First-principles data

## bare (100) face of TiN, dicarbonyl(methylcyclopentadienyl)(nitrosyl)molybdenum adsorbed, supercell area of 1.16 nm²
r²SCAN+rVV10 results
minimum interatomic distance between N of the adsorbed molecule and Ti of the substrate surface: 1.99 Å
minimum interatomic distance between O of the adsorbed molecule and Ti of the substrate surface: 2.03 Å
percentage elongation of the most stretched N-O bond of the adsorbate: 11 %
total Bader charge of the adsorbed molecule: -1.47 e